First-principles data

ordered Na<sub>2</sub>Sn<sub>0.5</sub>Ge<sub>0.5</sub>BrCl<sub>3</sub> [P1] / G0W0 with spin-orbit coupling / theoretical electronic band gap 4.62 eV
Cs<sub>3</sub>Au<sub>7</sub> [Cmmm], (010) slab / r2SCAN+rVV10 / electron work function 3.30 eV
Sr<sub>2</sub>TeF<sub>2</sub> [I4/mmm] / G0W0 with spin-orbit coupling / theoretical electronic band gap 4.13 eV
CaTmS<sub>2</sub> [Fd-3m], (100) slab / r2SCAN / surface formation energy 0.64 J m-2
SrLa<sub>2</sub>Nb<sub>2</sub>WO<sub>12</sub> [C2/c] / r2SCAN / bulk elastic modulus 100 GPa
LaAcAl<sub>2</sub>O<sub>6</sub> [Fm-3m], temperature: 300 / r2SCAN / c-axis lattice thermal conductivity at 300 K from the Boltzmann transport equation with r2SCAN 9.02 W/m-K
ordered Hg<sub>0.5</sub>Cd<sub>0.5</sub>S [P-4m2] / r2SCAN+rVV10 / cell volume per atom 25.3 Å³/atom
aluminium antimonide [F-43m], (210) slab / r2SCAN / surface formation energy 0.87 J m-2